Computed values

[transition-state theory on HSE06-D3(BJ)//r2SCAN+rVV10] SiOCH, modeled as methylated amorphous SiO2 with 2.8 Si-CH3 and 1.4 OH per nm², tetrakis(dimethylamido)molybdenum adsorbed, in-plane cell area 1.45 nm², pressure of the gas 10 Pa (remark: not checked against measurements; one patch of a glass that a learned potential made; the slab may have a lower form): log₁₀ of the equilibrium fractional surface coverage of the undissociated molecule at 250 °C, reactions excluded = -5.3
[transition-state theory on rev-vdW-DF2//r2SCAN+rVV10] amorphous Si3N4 with 4.3 NH2 and 4.3 NH per nm², dimethylbis(methylcyclopentadienyl)hafnium adsorbed on a full inhibitor layer of acetic acid (bound by AcOH + NH2* → C2H3O2* + NH3; 4.3 per nm²), less one molecule per cell,, 1.16 nm² cell, gas at 10 Pa (remark: not checked against measurements; crowded by its periodic images; one patch of a glass that a learned potential made; the slab has a lower form; with estimated vibrations): log₁₀ of the equilibrium fractional surface coverage of the undissociated molecule at 250 °C, reactions excluded = -7.2